* a-InGaZnO4, Zn atom (bonded to 4 O; 2.78 Å from the defect) at an O vacancy holding two H (charge +2; as one H on metal and a hydroxyl; the missing O was bonded to 1 In, 1 Ga and 1 Zn; nearest metals Zn at 1.9 Å, Ga at 2.0 Å, In at 2.5 Å, Ga at 2.7 Å and Ga at 3.1 Å): LAK on r2SCAN geometries (remark: such values missed their lab check; a learned potential made the glass) QCC C_Q for Zn-67 -19.5 MHz